Simulation summary

According to optB88-vdW//rev-vdW-DF2, adsorbed CH3I on the Si termination of C49-TiSi2(021) (indexed with a < c < b) (remark: the same calculation in rev-vdW-DF2 missed its lab check on binding energies) has a free energy of adsorption with harmonic vibrational contributions at 200 °C and 10 Pa of 0.57 eV, a free energy of adsorption with harmonic vibrational contributions at 300 °C and 10 Pa of 0.79 eV and a free energy of adsorption with harmonic vibrational contributions at 400 °C and 10 Pa of 1.01 eV.
At the rev-vdW-DF2 level, Mo(110) with adsorbed C2H6 (remark: this method missed its lab check on binding energies) shows a free energy of adsorption with harmonic vibrational contributions at 200 °C and 10 Pa of 0.70 eV, a free energy of adsorption with harmonic vibrational contributions at 300 °C and 10 Pa of 0.89 eV and a free energy of adsorption with harmonic vibrational contributions at 400 °C and 10 Pa of 1.08 eV.
According to r2SCAN+rVV10//rev-vdW-DF2, SiI2 adsorbed at the (011) face of PtSi with Si termination (axis convention b < a < c) (remark: the same calculation in rev-vdW-DF2 missed its lab check on binding energies) has a free energy of adsorption with harmonic vibrational contributions at 200 °C and 10 Pa of -1.24 eV, a free energy of adsorption with harmonic vibrational contributions at 300 °C and 10 Pa of -0.96 eV and a free energy of adsorption with harmonic vibrational contributions at 400 °C and 10 Pa of -0.70 eV.
According to rev-vdW-DF2, NiCl2 on the Al/Ni-terminated (110) surface of NiAl (remark: this method missed its lab check on binding energies) has a free energy of adsorption with harmonic vibrational contributions at 200 °C and 10 Pa of -1.83 eV, a free energy of adsorption with harmonic vibrational contributions at 300 °C and 10 Pa of -1.58 eV and a free energy of adsorption with harmonic vibrational contributions at 400 °C and 10 Pa of -1.32 eV.
At the rev-vdW-DF2 level, the cyclo[C(CH3)CH2CH2CH2CH] surface species on iridium (211) (remark: this method missed its lab check on binding energies) shows a free energy of adsorption with harmonic vibrational contributions at 200 °C and 10 Pa of -0.90 eV, a free energy of adsorption with harmonic vibrational contributions at 300 °C and 10 Pa of -0.62 eV and a free energy of adsorption with harmonic vibrational contributions at 400 °C and 10 Pa of -0.34 eV.
According to r2SCAN+rVV10//rev-vdW-DF2, NO adsorbed on Ni-terminated δ-Ni2Si(100) (axes b < a < c) (remark: the same calculation in rev-vdW-DF2 missed its lab check on binding energies) has a free energy of adsorption with harmonic vibrational contributions at 200 °C and 10 Pa of -1.03 eV, a free energy of adsorption with harmonic vibrational contributions at 300 °C and 10 Pa of -0.80 eV and a free energy of adsorption with harmonic vibrational contributions at 400 °C and 10 Pa of -0.57 eV.
According to r2SCAN+rVV10//rev-vdW-DF2, O2 adsorbed on Ru(0001) (remark: the same calculation in rev-vdW-DF2 missed its lab check on binding energies; some starts fell apart, so it may be short-lived) has a free energy of adsorption with harmonic vibrational contributions at 200 °C and 10 Pa of 0.34 eV, a free energy of adsorption with harmonic vibrational contributions at 300 °C and 10 Pa of 0.57 eV and a free energy of adsorption with harmonic vibrational contributions at 400 °C and 10 Pa of 0.80 eV.
At the r2SCAN+rVV10//rev-vdW-DF2 level, PH3 on the Al/Ir-terminated (110) surface of IrAl (remark: the same calculation in rev-vdW-DF2 missed its lab check on binding energies) shows a free energy of adsorption with harmonic vibrational contributions at 200 °C and 10 Pa of -0.88 eV, a free energy of adsorption with harmonic vibrational contributions at 300 °C and 10 Pa of -0.65 eV and a free energy of adsorption with harmonic vibrational contributions at 400 °C and 10 Pa of -0.42 eV.
At the rev-vdW-DF2 level, Al(CH3CH(CH2)CH3)2(Me-AMD) adsorbed on the Al/Co-terminated CoAl(110) surface (Me-amd: N,N'-dimethylacetamidinate) (remark: this method missed its lab check on binding energies; the program warned about an electronic state) shows a free energy of adsorption with harmonic vibrational contributions at 200 °C and 10 Pa of -0.43 eV, a free energy of adsorption with harmonic vibrational contributions at 300 °C and 10 Pa of -0.07 eV and a free energy of adsorption with harmonic vibrational contributions at 400 °C and 10 Pa of 0.29 eV.
At the r2SCAN+rVV10//rev-vdW-DF2 level, Rh(acac)3 adsorbed on Al/Rh-terminated RhAl(110) (acac: acetylacetonate) (remark: the same calculation in rev-vdW-DF2 missed its lab check on binding energies) shows a free energy of adsorption with harmonic vibrational contributions at 200 °C and 10 Pa of 0.26 eV, a free energy of adsorption with harmonic vibrational contributions at 300 °C and 10 Pa of 0.62 eV and a free energy of adsorption with harmonic vibrational contributions at 400 °C and 10 Pa of 0.96 eV.
According to r2SCAN+rVV10//rev-vdW-DF2, the Al(N(CH3)2)(CH3)2 adspecies on (110)-oriented, aluminum-terminated gamma TiAl (remark: the same calculation in rev-vdW-DF2 missed its lab check on binding energies; some starts fell apart, so it may be short-lived; the slab's lower magnetic state isn't used) has a free energy of adsorption with harmonic vibrational contributions at 200 °C and 10 Pa of -0.44 eV, a free energy of adsorption with harmonic vibrational contributions at 300 °C and 10 Pa of -0.13 eV and a free energy of adsorption with harmonic vibrational contributions at 400 °C and 10 Pa of 0.18 eV.
According to RPBE//rev-vdW-DF2, Rh(111) with adsorbed RhF5 (remark: the same calculation in rev-vdW-DF2 missed its lab check on binding energies) has a free energy of adsorption with harmonic vibrational contributions at 200 °C and 10 Pa of -1.79 eV, a free energy of adsorption with harmonic vibrational contributions at 300 °C and 10 Pa of -1.50 eV and a free energy of adsorption with harmonic vibrational contributions at 400 °C and 10 Pa of -1.22 eV.
At the rev-vdW-DF2 level, TiF3 on the N/Ti-terminated (100) surface of TiN (remark: this method missed its lab check on binding energies) shows a free energy of adsorption with harmonic vibrational contributions at 200 °C and 10 Pa of -1.27 eV, a free energy of adsorption with harmonic vibrational contributions at 300 °C and 10 Pa of -0.99 eV and a free energy of adsorption with harmonic vibrational contributions at 400 °C and 10 Pa of -0.72 eV.
According to rev-vdW-DF2, SiH2F2 adsorbed on Si-terminated tetragonal WSi2(112) (remark: this method missed its lab check on binding energies) has a free energy of adsorption with harmonic vibrational contributions at 200 °C and 10 Pa of 0.84 eV, a free energy of adsorption with harmonic vibrational contributions at 300 °C and 10 Pa of 1.05 eV and a free energy of adsorption with harmonic vibrational contributions at 400 °C and 10 Pa of 1.26 eV.
According to rev-vdW-DF2, atomic F adsorbed on Al-terminated Al3Ta(110) (remark: this method missed its lab check on binding energies) has a free energy of adsorption with harmonic vibrational contributions at 200 °C and 10 Pa of -4.57 eV, a free energy of adsorption with harmonic vibrational contributions at 300 °C and 10 Pa of -4.36 eV and a free energy of adsorption with harmonic vibrational contributions at 400 °C and 10 Pa of -4.15 eV.
At the r2SCAN+rVV10//rev-vdW-DF2 level, HI adsorbed on Co(0001) (remark: the same calculation in rev-vdW-DF2 missed its lab check on binding energies) shows a free energy of adsorption with harmonic vibrational contributions at 200 °C and 10 Pa of 0.37 eV, a free energy of adsorption with harmonic vibrational contributions at 300 °C and 10 Pa of 0.59 eV and a free energy of adsorption with harmonic vibrational contributions at 400 °C and 10 Pa of 0.80 eV.
At the optB88-vdW//rev-vdW-DF2 level, SiH2Br2 on Si-terminated tetragonal MoSi2(112) (remark: the same calculation in rev-vdW-DF2 missed its lab check on binding energies) shows a free energy of adsorption with harmonic vibrational contributions at 200 °C and 10 Pa of 0.69 eV, a free energy of adsorption with harmonic vibrational contributions at 300 °C and 10 Pa of 0.93 eV and a free energy of adsorption with harmonic vibrational contributions at 400 °C and 10 Pa of 1.17 eV.
At the rev-vdW-DF2 level, atomic F adsorbate/CoSi(100) (mixed Co/Si termination) (remark: this method missed its lab check on binding energies) shows a free energy of adsorption with harmonic vibrational contributions at 200 °C and 10 Pa of -4.01 eV, a free energy of adsorption with harmonic vibrational contributions at 300 °C and 10 Pa of -3.81 eV and a free energy of adsorption with harmonic vibrational contributions at 400 °C and 10 Pa of -3.60 eV.
At the rev-vdW-DF2 level, SiH3Cl adsorbed on Si-terminated NiSi2(111) (remark: this method missed its lab check on binding energies) shows a free energy of adsorption with harmonic vibrational contributions at 200 °C and 10 Pa of 0.79 eV, a free energy of adsorption with harmonic vibrational contributions at 300 °C and 10 Pa of 1.00 eV and a free energy of adsorption with harmonic vibrational contributions at 400 °C and 10 Pa of 1.20 eV.
According to rev-vdW-DF2, Nb(CH3O)5 on the Si-terminated (10-12) surface of NbSi2 (remark: this method missed its lab check on binding energies) has a free energy of adsorption with harmonic vibrational contributions at 200 °C and 10 Pa of -0.64 eV, a free energy of adsorption with harmonic vibrational contributions at 300 °C and 10 Pa of -0.26 eV and a free energy of adsorption with harmonic vibrational contributions at 400 °C and 10 Pa of 0.11 eV.
At the rev-vdW-DF2 level, PF3 on the Al-terminated (100) surface of RuAl (remark: this method missed its lab check on binding energies; an adsorbate has partly split; some starts fell apart, so it may be short-lived) shows a free energy of adsorption with harmonic vibrational contributions at 200 °C and 10 Pa of -0.64 eV, a free energy of adsorption with harmonic vibrational contributions at 300 °C and 10 Pa of -0.40 eV and a free energy of adsorption with harmonic vibrational contributions at 400 °C and 10 Pa of -0.17 eV.
According to r2SCAN+rVV10//rev-vdW-DF2, HCl on the Al-terminated (110) surface of Al3Ti (remark: the same calculation in rev-vdW-DF2 missed its lab check on binding energies) has a free energy of adsorption with harmonic vibrational contributions at 200 °C and 10 Pa of 0.68 eV, a free energy of adsorption with harmonic vibrational contributions at 300 °C and 10 Pa of 0.87 eV and a free energy of adsorption with harmonic vibrational contributions at 400 °C and 10 Pa of 1.05 eV.